Simulation summary

According to DFT-r2SCAN, Au$_4$SnSiBi$_4$ in Pm, No. 6 ((001)-plane biaxial strain: +1.5%, cell clamped out of plane) has a density of states within about 0.2 eV of the Fermi level of 0.354 states/eV per atom, an energy relative to the unstrained cell of 4.476 meV/atom and a mean in-plane stress, positive in tension of 1.707 GPa.
At the DFT (LDA) level, Cu$_2$ZnSnSe$_3$Te in Cm, No. 8 (+2.4% isotropic strain within the (001) plane) shows a density of states within about 0.2 eV of the Fermi level of 0.106 states/eV per atom.
According to vdW-DF-cx, CaLaAuIn in F$\bar{4}$3m, No. 216 has a density of states within about 0.2 eV of the Fermi level of 0.623 states/eV per atom, a mean Fermi velocity of 4.934 10⁵ m/s, a shear modulus (Hill average) of 19.99 GPa, a Young's modulus (Hill average) of 53.70 GPa, an elastic constant C11 of 71.77 GPa and an elastic constant C12 of 49.53 GPa.
According to optB86b-vdW, NbRu$_2$ in Fd$\bar{3}$m, No. 227 has a density of states within about 0.2 eV of the Fermi level of 1.238 states/eV per atom.
At the DFT-HSE06 level, TaRuPt$_4$ in F$\bar{4}$3m, No. 216 (same cell size and shape as TaRuNi$_4$) shows a density of states within about 0.2 eV of the Fermi level of 0.505 states/eV per atom.
At the r²SCAN+SOC level, CsIn$_5$Bi$_2$ in P3m1, No. 156 (remark: doubtful) shows a density of states within about 0.2 eV of the Fermi level of 0.530 states/eV per atom.
At the DFT-PBEsol level, PbSn in R$\bar{3}$m, No. 166 (ε_[1$\bar{1}$00] = -1%, uniaxial) shows a density of states within about 0.2 eV of the Fermi level of 0.188 states/eV per atom, an energy relative to the unstrained cell of 0.433 meV/atom and a uniaxial stress, positive in tension of -0.374 GPa.
According to N12, Ti$_3$TaO in Pm$\bar{3}$m, No. 221 has a density of states within about 0.2 eV of the Fermi level of 0.841 states/eV per atom, a shear modulus (Hill average) of 59.07 GPa, a Young's modulus (Hill average) of 159.5 GPa, an elastic constant C11 of 223.5 GPa, an elastic constant C12 of 154.6 GPa and an elastic constant C44 of 84.74 GPa.